{"formula": "tetragonal BaTiO3", "case": "point defect Ar_i", "xc": "r²SCAN", "remark": "the perfect host is probably unstable at 0 K; the guest may have taken a host atom's site", "Bader charge of the Ar atom in charge state +2 [e]": -0.03, "Bader charge of the Ar atom in charge state 0 [e]": -0.04}
{"formula": "rhombohedral LiNbO3", "sg": "R3c", "case": "point defect Ar_i", "xc": "r²SCAN", "remark": "the guest may have taken a host atom's site; this charge state isn't settled", "Bader charge of the Ar atom in charge state -1 [e]": -0.05}
{"formula": "stibnite Sb2S3", "sg": "Pnma", "case": "interstitial Ar", "xc": "r2SCAN+rVV10", "Bader charge of the Ar atom in charge state 0 [e]": -0.07, "Bader charge of the Ar atom in charge state -2 [e]": -0.07}
{"formula": "BiSbTe3", "sg": "P2/m", "case": "interstitial Ar, an ordered alloy", "xc": "r2SCAN+rVV10", "Bader charge of the Ar atom in charge state 0 [e]": -0.11}